{"formula": "reaction 2 TiSi2(s) + TiF4(g) → 3 TiSi(s) + SiF4(g)", "xc": "r2SCAN+rVV10//rev-vdW-DF2", "remark": "this method missed its lab check, putting depositions too far uphill", "electronic energy of reaction [eV]": -1.02, "ΔrG at 200 °C, pi = 1 bar for every gas [eV]": -0.81, "ΔrG at 300 °C, pi = 1 bar for every gas [eV]": -0.77, "ΔrG at 400 °C, pi = 1 bar for every gas [eV]": -0.74}
{"formula": "the reaction Ru(PhEt)(chd)(g) + 16 O3(g) → Ru(s) + C6H6(g) + 8 CO2(g) + 6 H2(g) + 16 O2(g)", "case": "PhEt: ethylbenzene, chd: 1,3-cyclohexadiene", "xc": "RPBE//rev-vdW-DF2", "remark": "this method missed its lab check, putting depositions too far uphill", "electronic energy of reaction [eV]": -55.17, "ΔrG at 200 °C, pi = 1 bar for every gas [eV]": -65.14, "ΔrG at 300 °C, pi = 1 bar for every gas [eV]": -67.05, "ΔrG at 400 °C, pi = 1 bar for every gas [eV]": -68.93}
{"formula": "reaction 3 Ni(CH2CHCH2)Cp(g) + 1/2 [AlCl3]2(g) + 9/10 H2(g) → Ni3Al(s) + 24/5 CpH(g) + 3 HCl(g)", "xc": "RPBE//rev-vdW-DF2", "remark": "this method missed its lab check, putting depositions too far uphill", "electronic energy of reaction [eV]": 0.98, "ΔrG at 200 °C, pi = 1 bar for every gas [eV]": -1.47, "ΔrG at 300 °C, pi = 1 bar for every gas [eV]": -1.94, "ΔrG at 400 °C, pi = 1 bar for every gas [eV]": -2.40}
{"formula": "reaction Pt(CH3)2(cod)(g) + SiH2I2(g) → PtSi(s) + 4 C2H2(g) + 3 H2(g) + 2 CH3(g) + 2 I(g)", "case": "cod: 1,5-cyclooctadiene", "xc": "RPBE//rev-vdW-DF2", "remark": "this method missed its lab check, putting depositions too far uphill", "electronic energy of reaction [eV]": 13.64, "ΔrG at 200 °C, pi = 1 bar for every gas [eV]": 6.32, "ΔrG at 300 °C, pi = 1 bar for every gas [eV]": 5.02, "ΔrG at 400 °C, pi = 1 bar for every gas [eV]": 3.70}
{"formula": "reaction Ta(CH3O)5(g) + 3 Al(CH3)3(g) → Al3Ta(s) + 3/2 CH3OH(g) + 7/2 CO(g) + 9 CH4(g)", "xc": "r2SCAN+rVV10//rev-vdW-DF2", "remark": "this method missed its lab check, putting depositions too far uphill", "electronic energy of reaction [eV]": 2.25, "ΔrG at 200 °C, pi = 1 bar for every gas [eV]": -3.50, "ΔrG at 300 °C, pi = 1 bar for every gas [eV]": -4.60, "ΔrG at 400 °C, pi = 1 bar for every gas [eV]": -5.68}
{"formula": "reaction Ti(N(CH3)2)2Cl2(g) + Al(CH3)3(g) + 3/2 H2(g) → TiAl(s) + 2 CH3NCH2(g) + 3 CH4(g) + 2 HCl(g)", "xc": "rev-vdW-DF2", "remark": "this method missed its lab check, putting depositions too far uphill", "electronic energy of reaction [eV]": 3.34, "ΔrG at 200 °C, pi = 1 bar for every gas [eV]": 1.27, "ΔrG at 300 °C, pi = 1 bar for every gas [eV]": 0.86, "ΔrG at 400 °C, pi = 1 bar for every gas [eV]": 0.46}
{"formula": "reaction 2 Co(CH2CHCH2)(CO)3(g) + SiHCl3(g) → Co2Si(s) + C2H4(g) + 2 C2H2(g) + 6 CO(g) + 3 HCl(g)", "xc": "RPBE//rev-vdW-DF2", "remark": "this method missed its lab check, putting depositions too far uphill", "electronic energy of reaction [eV]": 9.51, "ΔrG at 200 °C, pi = 1 bar for every gas [eV]": 2.63, "ΔrG at 300 °C, pi = 1 bar for every gas [eV]": 1.35, "ΔrG at 400 °C, pi = 1 bar for every gas [eV]": 0.08}
{"formula": "the reaction Rh(acac)(CO)2(g) + 5/2 H2(g) → Rh(s) + 4 CO(g) + 3 CH4(g)", "case": "acac: acetylacetonate", "xc": "optB88-vdW//rev-vdW-DF2", "remark": "this method missed its lab check, putting depositions too far uphill", "electronic energy of reaction [eV]": 1.18, "ΔrG at 200 °C, pi = 1 bar for every gas [eV]": -1.44, "ΔrG at 300 °C, pi = 1 bar for every gas [eV]": -1.99, "ΔrG at 400 °C, pi = 1 bar for every gas [eV]": -2.52}
{"formula": "the reaction Ru(EtCp)2(g) + 1/2 [AlCl3]2(g) + 13/2 H2(g) → RuAl(s) + 7 C2H4(g) + 3 HCl(g)", "xc": "r2SCAN+rVV10//rev-vdW-DF2", "remark": "this method missed its lab check, putting depositions too far uphill", "electronic energy of reaction [eV]": 4.91, "ΔrG at 200 °C, pi = 1 bar for every gas [eV]": 2.87, "ΔrG at 300 °C, pi = 1 bar for every gas [eV]": 2.35, "ΔrG at 400 °C, pi = 1 bar for every gas [eV]": 1.86}
{"formula": "net deposition reaction WCl6 (g) + 5 SiH2I2 (g) -> WSi2 (s) + 3 SiCl2 (g) + 10 HI (g)", "xc": "optB88-vdW//rev-vdW-DF2", "remark": "this method missed its lab check, putting depositions too far uphill", "electronic energy of reaction [eV]": 6.83, "ΔrG at 200 °C, pi = 1 bar for every gas [eV]": 1.73, "ΔrG at 300 °C, pi = 1 bar for every gas [eV]": 0.79, "ΔrG at 400 °C, pi = 1 bar for every gas [eV]": -0.15}
{"formula": "reaction MoO2Cl2(g) + 2/3 NH3(g) → Mo(s) + 1/3 N2(g) + O2(g) + 2 HCl(g)", "xc": "r2SCAN+rVV10//rev-vdW-DF2", "remark": "this method missed its lab check, putting depositions too far uphill", "electronic energy of reaction [eV]": 5.95, "ΔrG at 200 °C, pi = 1 bar for every gas [eV]": 4.73, "ΔrG at 300 °C, pi = 1 bar for every gas [eV]": 4.52, "ΔrG at 400 °C, pi = 1 bar for every gas [eV]": 4.30}
{"formula": "Ni(PF3)4(g) + 2 SiH3Cl(g) → NiSi2(s) + 4 PF3(g) + 2 H2(g) + 2 HCl(g)", "xc": "optB88-vdW//rev-vdW-DF2", "remark": "this method missed its lab check, putting depositions too far uphill", "electronic energy of reaction [eV]": 2.35, "ΔrG at 200 °C, pi = 1 bar for every gas [eV]": -1.22, "ΔrG at 300 °C, pi = 1 bar for every gas [eV]": -1.89, "ΔrG at 400 °C, pi = 1 bar for every gas [eV]": -2.55}
{"formula": "reaction 3/2 RuSi(s) + Ru(tmm)(CO)3(g) → 3/2 SiO2(s) + 5/2 Ru(s) + 11/2 C(s) + 3/2 CH4(g)", "case": "tmm: trimethylenemethane", "xc": "RPBE//rev-vdW-DF2", "remark": "this method missed its lab check, putting depositions too far uphill", "electronic energy of reaction [eV]": -6.60, "ΔrG at 200 °C, pi = 1 bar for every gas [eV]": -6.11, "ΔrG at 300 °C, pi = 1 bar for every gas [eV]": -6.01, "ΔrG at 400 °C, pi = 1 bar for every gas [eV]": -5.91}
{"formula": "reaction NbBr5(g) + 2 SiCl4(g) + 13/2 H2(g) → NbSi2(s) + 5 HBr(g) + 8 HCl(g)", "xc": "r2SCAN+rVV10//rev-vdW-DF2", "remark": "this method missed its lab check, putting depositions too far uphill", "electronic energy of reaction [eV]": 8.50, "ΔrG at 200 °C, pi = 1 bar for every gas [eV]": 5.77, "ΔrG at 300 °C, pi = 1 bar for every gas [eV]": 5.22, "ΔrG at 400 °C, pi = 1 bar for every gas [eV]": 4.67}
{"formula": "the reaction 3 MoBr4(g) + SiCl4(g) + 8 H2(g) → Mo3Si(s) + 12 HBr(g) + 4 HCl(g)", "xc": "rev-vdW-DF2", "remark": "this method missed its lab check, putting depositions too far uphill", "electronic energy of reaction [eV]": 4.18, "ΔrG at 200 °C, pi = 1 bar for every gas [eV]": 1.46, "ΔrG at 300 °C, pi = 1 bar for every gas [eV]": 0.91, "ΔrG at 400 °C, pi = 1 bar for every gas [eV]": 0.39}
{"formula": "reaction 1/2 Mo(s) + HI(g) → 1/2 MoI2(s) + 1/2 H2(g)", "xc": "rev-vdW-DF2", "remark": "not checked against measurements", "electronic energy of reaction [eV]": -0.92, "ΔrG at 200 °C, pi = 1 bar for every gas [eV]": -0.44, "ΔrG at 300 °C, pi = 1 bar for every gas [eV]": -0.35, "ΔrG at 400 °C, pi = 1 bar for every gas [eV]": -0.26}